Calculated properties

compound & case & method & remark & C_Q(⁶⁷Zn) [MHz] & asymmetry parameter η of the electric field gradient tensor \\
\hline
amorphous oxide of Ga and Zn in the atomic ratio 1:5 & Zn atom (neighbours O at 1.87, 1.94 and 1.95 Å; nearest metal Zn at 2.79 Å; 2.41 Å from the defect) at an O vacancy (charge +2; the missing O was bonded to 4 Zn; nearest metals Zn at 2.1 Å, Zn at 2.4 Å, Zn at 2.5 Å, Zn at 2.5 Å and Zn at 3.0 Å) & LAK on r2SCAN geometries & such values missed their lab check; a learned potential made the glass & 49.3 & 0.48 \\